1. Sn diffusion along the coincidence interface of Cu(111) with O-terminated α-quartz SiO2(0001), matched at 4:1 surface cells, rotated by 0°, SiO2 strained by 2.8% and 2.8%: RPBE (remark: the same calculation in r2SCAN missed its lab check; an idealized interface) vacancy-mediated migration barrier of substitutional Sn on Cu sites along [-101], as an Sn–vacancy pair 1.18 eV, vacancy-mediated migration barrier of substitutional Sn on Cu sites along [1-21], as an Sn–vacancy pair 1.18 eV, E<sub>m</sub>(Sn_i) along [-101], interstitial or interstitialcy 1.21 eV, E<sub>m</sub>(Sn_i) along [1-21], interstitial or interstitialcy 1.21 eV